DFT results

r2SCAN+rVV10 gives Br₂Ca₄ClIn in I4/mmm a ρ of 3.41 g/cm3, an E_coh of 3.40 eV per atom and a DOS at EF of 0.122 per eV per atom.
DFT (r2SCAN) predicts that AgO₃Ru in R3̄c has a ρ of 7.66 g/cm3, an energy above the lowest-energy combination of other phases of 76 meV per atom and an E_coh of 4.25 eV per atom.
DFT (PBE) gives B₂NiSc in Pnma a ρ of 4.99 g/cm3, an energy above the lowest-energy combination of other phases of 87 meV per atom, an E_coh of 5.95 eV per atom and a DOS at EF of 0.50 per eV per atom.
DFT (r2SCAN) predicts that Be₂LuNi₂ in I4/mmm (spin polarisation off) has a ρ of 8.26 g/cm3, an E_coh of 4.60 eV per atom and a DOS at EF of 0.41 per eV per atom.
DFT (r2SCAN) predicts that GdHS in P-6m2 has a ρ of 6.71 g/cm3 and an E_coh of 4.84 eV per atom.
DFT (r2SCAN) gives Bi₂O₆Sr in P6₃/mcm a ρ of 6.85 g/cm3, an energy above the lowest-energy combination of other phases of 31 meV per atom and an E_coh of 4.08 eV per atom.
DFT (r2SCAN) predicts that CuMn₂O₄ in Imma has a ρ of 5.48 g/cm3. Measurements on CuMn2O4 (Fd-3m) find a density of 5.01 g/cm³.
DFT (PBE) gives CuBe3 in P-4m2 a ρ of 4.29 g/cm3, an energy above the lowest-energy combination of other phases of 2 meV per atom, an E_coh of 3.79 eV per atom and a DOS at EF of 0.12 per eV per atom.
DFT (PBE) gives AlAu₃Ca₂ in P6₃/mmc a ρ of 9.11 g/cm3, an energy above the lowest-energy combination of other phases of 58 meV per atom, an E_coh of 3.40 eV per atom and a DOS at EF of 0.44 per eV per atom.
r2SCAN+U+rVV10 gives F₄KMn in P1̄ a ρ of 3.39 g/cm3.
r2SCAN+U predicts that RbFe(SeO4)2 in P-3 has a ρ of 3.79 g/cm3.
DFT (PBE) predicts that ordered MgIn₂.₅Ga₀.₅ in P4/mmm has a ρ of 5.91 g/cm3, an energy above the lowest-energy combination of other phases of 19 meV per atom, an E_coh of 2.19 eV per atom and a DOS at EF of 0.38 per eV per atom.
r2SCAN+rVV10 predicts that LiAlTe2 in P-4m2 has a ρ of 4.10 g/cm3 and an E_coh of 3.40 eV per atom.
r2SCAN+rVV10 gives CrAsTe3 in P21/m a ρ of 6.17 g/cm3, an energy above the lowest-energy combination of other phases of -6 meV per atom and an E_coh of 3.10 eV per atom.
DFT (PBE) predicts that AuRb₄Sn₃Tl in Cc has a ρ of 4.92 g/cm3, an energy above the lowest-energy combination of other phases of -23 meV per atom and an E_coh of 2.26 eV per atom.
DFT (r2SCAN) gives Ca₂NNpSn in P4/mmm a ρ of 6.42 g/cm3 and an E_coh of 4.31 eV per atom.
DFT (PBE) predicts that hexagonal Mg2Ni in P6222 has a ρ of 3.46 g/cm3, an energy above the lowest-energy combination of other phases of -43 meV per atom, an E_coh of 2.76 eV per atom and a DOS at EF of 0.48 per eV per atom. Measurements on it find a density of 3.46 g/cm³ (Mg2Ni type).
r2SCAN+U gives Mn(PO4)F in P-1 a ρ of 3.59 g/cm3 and an energy above the lowest-energy combination of other phases of 29 meV per atom.
r2SCAN+D4 predicts that H₃P in P2₁3 has a ρ of 1.02 g/cm3 and an energy above the lowest-energy combination of other phases of -19 meV per atom. In experiments on H3P (phase not stated), the density is 0.896 g/cm³ (138 K, X-ray density, X-ray diffraction).
DFT (PBE) gives F₂Mg in Im3̄m a ρ of 1.06 g/cm3, an energy above the lowest-energy combination of other phases of 140 meV per atom and an E_coh of 4.65 eV per atom. Experiment gives F2Mg (P42/mnm) a cohesive energy of 4.91 eV per atom (heats of formation). Experiment gives F2Mg (tetragonal, P42/mnm) a density of 3.13 g/cm³.
DFT (r2SCAN) gives Sb₄Sr₇ in C2/m a ρ of 4.27 g/cm3, an energy above the lowest-energy combination of other phases of 112 meV per atom, an E_coh of 3.14 eV per atom and a DOS at EF of 0.09 per eV per atom.
DFT (r2SCAN) predicts that MnPt in Pm3̄m has a ρ of 14.01 g/cm3, an E_coh of 5.05 eV per atom and a DOS at EF of 0.412 per eV per atom.
r2SCAN+rVV10 predicts that BeMn₂Ni in Pmma (spin polarisation off) has a ρ of 7.66 g/cm3, an E_coh of 3.83 eV per atom and a DOS at EF of 0.925 per eV per atom.
DFT (r2SCAN) predicts that LaCo4B in P6/mmm (no spin) has a ρ of 8.55 g/cm3, an E_coh of 4.79 eV per atom and a DOS at EF of 1.23 per eV per atom.